First-principles data

Crystal	Case	Theory	Remark	O 1s binding energy shift in the initial-state approximation, relative to the O mean in the pristine film [eV]	ΔE$_B$(O 1s, initial state) with respect to the same site in the defect-free cell [eV]
amorphous InGaZnO$_4$ with a low mass density of 5.24 g cm⁻³	O atom (bonded to 3 Ga; 3.21 Å from the defect) at an O vacancy (charge 0; the missing O was bonded to 1 In, 1 Ga and 1 Zn; nearest metals Ga at 1.5 Å, In at 1.9 Å, Zn at 3.0 Å, Zn at 3.4 Å and Zn at 3.7 Å)	DFT-r2SCAN	not checked against measurements; a learned potential made the glass; with the core hole its sign may differ	0.27	0.02